Calculated properties

AM05 run on Nb₄AsP₃ in Cm finished: density of states within about 0.4 eV of the Fermi level = 0.279 states/eV per atom